Simulation summary

Compound  Symmetry  Theory  Remark  Formation enthalpy [eV/atom]
CaCo2SiP  I4mm  DFT-HSE06  -  -0.58
Ti2GaO  R3m  MACE-MPA-0 (machine-learned potential)  -  -1.53
Y2La2O  P4/mmm  BEEF-vdW  -  -1.10
Cs2Pb2Br3Cl3  Cm  DFT (LDA)  doubtful: it relaxed to a cell whose proportions differ from the given one's by over 8%  -1.64
AlGa4As5  R3m  DFT-r2SCAN  -  -0.49
ScPtPd2  P4/mmm  mBEEF  -  -1.01
CaCu3  R-3m  r2SCAN+SOC  -  -0.08
CaMg2AsBi  P3m1  PET-MAD-S 1.6 (machine-learned potential)  -  -0.89
CaPbCl4  P4/mmm  SevenNet-0 (machine-learned potential)  -  -1.84
SrAgSi  I-4m2  TM  -  -0.29
CdB2SiO6  R-3  SevenNet-0 (machine-learned potential)  -  -2.23
Ti2Ni2GeSi  R3m  DFT (LDA)  -  -0.81
Ta5Co  C2/m  PET-OMat-S (machine-learned potential)  -  -0.03
Al3PAs2  P3m1  PET-OMAD-S (machine-learned potential)  -  -0.47
MnPd2  Immm  DFT-PBEsol  not the ground state  -0.11
Zr2InS  R3m  PET-MAD-S 1.6 (machine-learned potential)  doubtful: it relaxed to a cell whose proportions differ from the given one's by over 8%  -1.07
Ba6Bi3IBr2  C2/m  DFT-r2SCAN  -  -1.72
SnSi5  I-4m2  PET-OMAD-S (machine-learned potential)  -  0.08
FeCo4Pd  P2/m  DFT-PBEsol  -  0.06
Ag2NaTa3O9  P-3m1  DFT-r2SCAN  -  -2.43
MgAuCuGa  F-43m  DFT-HSE06  -  -0.30
Fe9Sn2Si  Immm  MACE-MPA-0 (machine-learned potential)  -  -0.04
Co2NiCu3Sn6  R-3  MACE-MPA-0 (machine-learned potential)  -  -0.07
Ti3MoC2As2  P3m1  TM  doubtful: it includes the strain energy of another functional's geometry  -0.86